First-principles data

compound, space group, system, method, remark, result, lab value
Sr2ZnAl7(110) surface, #115, -, r2SCAN meta-GGA, -, work function φ 3.69 eV, -
AlTi4Se8(100) surface, #216, -, r2SCAN meta-GGA, -, E_surf 0.29 J m-2, -
MgZrN2, #141, -, "r²SCAN with the gap of HSE06, with independent particles", -, imaginary part of the film's refractive index at 633 nm 0.00; 633 nm refractive index (RI) of the film 2.89, -
Hf8C3N2, #166, -, r2SCAN meta-GGA, -, shear modulus 102 GPa; modulus of elasticity 259 GPa, -
BeIn2O4, #62, -, HSE06 hybrid DFT, -, calculated VBM–CBM gap 3.38 eV, -
TmRh6Si4, #187, -, r2SCAN meta-GGA, -, formation energy -1.05 eV/atom, -
trirutile NiTa2O6, -, -, r2SCAN meta-GGA, -, formation energy -2.69 eV/atom, -
TaSb3O7(10-1) surface, #1, -, r²SCAN+rVV10, -, E_surf 0.43 J m-2, -
Co21Al2B6, Fm-3m, -, r2SCAN meta-GGA, -, K_0 234 GPa, -
B4C, #8, temperature: 300, HSE06 hybrid DFT, -, "κ_L along c at room temperature (HSE06, phonon BTE) 171.93 W m-1 K-1", "B4C (R-3m): thermal conductivity 28 W/(m K) (ceramic, 293 K, dense)"
ZnMoO4, P2/c, -, r2SCAN meta-GGA, -, formation energy -1.99 eV/atom, ZnMoO4 (P-1): formation enthalpy -1139.7 kJ/mol
CuMg2V2O8, #14, -, r²SCAN+U, the magnetic order is undecided, magnetization M 0.08 μB per atom, -
Hf2Ni3P3, #62, -, r2SCAN meta-GGA, -, ω_max(Γ) without LO-TO splitting 435 cm^-1; lowest optical phonon frequency 67 cm^-1; rms vibrational wavenumber 249.7 cm^-1, -
ordered BaHf0.5Ti0.5O3, #99, -, r2SCAN meta-GGA, -, formation energy -3.53 eV/atom, -
ScHf3N4, #221, -, r2SCAN meta-GGA, -, "current spin polarization (I_maj − I_min)/(I_maj + I_min) 0.00 %; ω_p,min over all directions 8.01 eV; largest principal plasma frequency 8.01 eV; bulk resistivity times mean free path, ρ_0λ 8.3 10⁻¹⁶ Ω m²; best-axis ρλ product 8.3 10⁻¹⁶ Ω m²; ρλ figure of merit along the least favorable axis 8.3 10⁻¹⁶ Ω m²", -
stannite Ag2ZnSnS4, -, -, r2SCAN meta-GGA, -, "lattice thermal conductivity κ_a at room temperature from r2SCAN BTE calculations 1.60 W m-1 K-1; phonon thermal conductivity along b at room temperature from r²SCAN Boltzmann transport calculations 1.60 W m-1 K-1; c-axis lattice thermal conductivity at room temperature from the Boltzmann transport equation with r2SCAN 0.87 W m-1 K-1; phonon mean free path at 50% cumulative lattice thermal conductivity at room temperature (BTE, r2SCAN) 7.4 nm; isotopically pure average lattice thermal conductivity at room temperature (r2SCAN, BTE) 1.37 W m-1 K-1; four-phonon (4ph) share of scattering among the phonons responsible for heat transport at room temperature from the Peierls–Boltzmann equation in r2SCAN 30.9 %", -
Nb2AuAl3(11-20) surface, #194, -, r²SCAN+rVV10, -, E_surf 2.21 J m-2, -
MgGeP2, I-42d, -, strained cells' stresses (r²SCAN), -, longitudinal modulus used as AMSET input 119 GPa, -
defect chalcopyrite HgGa2Te4, -, -, r²SCANh, -, magnetization M 0.00 μB per atom, -
n = 2 Ruddlesden–Popper Sr3Ti2O7, -, -, r2SCAN meta-GGA, -, mass density 5.05 g/cm³; decomposition energy (negative if stable) -2 meV atom⁻¹; atomization energy per atom 6.28 eV/atom, -
rock-salt YP, #225, -, "r²SCAN+rVV10, from the Fermi surface", -, average plasma frequency ω_p 1.81 eV, -
Ga4SiSb2Te, I-42m, -, r²SCAN+rVV10, -, "phonon thermal conductivity κ_ph in the direction where it is highest, from the Boltzmann equation with r2SCAN at room temperature 13.62 W m-1 K-1", -
ZnInGaSe4, #82, -, r²SCANh, -, calculated minimum direct band gap 2.33 eV; calculated band gap with SOC 2.20 eV; mass density 5.17 g/cm³; decomposition energy (negative if stable) 0 meV atom⁻¹, -
Mg3Ti2O7(010) surface, #36, -, r2SCAN meta-GGA, -, E_surf 1.24 J m-2, -
Bi4ZnO9, #13, -, DD-r²SCANH with spin-orbit coupling, -, calculated VBM–CBM gap 2.68 eV, -
Ag2CdGeSe4, #33, -, r2SCAN meta-GGA, -, shear modulus 14 GPa; modulus of elasticity 38 GPa, -
Ca2GaSi3, Imm2, -, anisotropic Eliashberg theory in r²SCAN, -, r2SCAN superconducting critical temperature from the anisotropic Eliashberg equations with any spin–orbit coupling (SOC) correction applied 2.2 K, -
La4Sb3S, #166, start: r²SCAN, G0W0@r²SCAN, -, G0W0 electron lifetime at 2 eV 8.6 fs; hot-electron inelastic mean free path at 2 eV calculated with G0W0 0.4 nm; quasihole lifetime at 2 eV from one-shot GW 9.2 fs; hot-hole inelastic mean free path λ_h at 2 eV from one-shot GW 1.49 nm; hot-electron inelastic mean free path at 5 eV calculated with G0W0 0.5 nm, -
Ni4InSb, #63, -, r2SCAN meta-GGA, -, shear modulus 69 GPa; modulus of elasticity 181 GPa, -
cobalt blue (CoAl2O4), -, -, Boltzmann equation in r²SCAN, without scattering by spins, "κ_ph anisotropy ratio (max/min, 300 K, r2SCAN-BTE) 1.00; minimum over directions of the lattice thermal conductivity κ_l at room temperature from r2SCAN Boltzmann transport 29.04 W m-1 K-1; r2SCAN BTE lattice thermal conductivity at room temperature, averaged over x, y and z 29.04 W m-1 K-1", -
Hg2ZnS3, #36, -, "full matrix elements in PBEsol, on HSE06's bands", -, electron mobility calculated with full electron–phonon matrix elements 960 cm²/(V s), -
Pr2CuFeO6, #14, -, Boltzmann equation in r²SCAN+U, without scattering by spins, "κ_L,max/κ_L,min at room temperature from the r²SCAN+U phonon BTE 1.32; lattice thermal conductivity along the least conductive direction at room temperature (BTE, r2SCAN+U) 4.41 W m-1 K-1; κ_l,avg at room temperature from r²SCAN+U 5.17 W m-1 K-1", -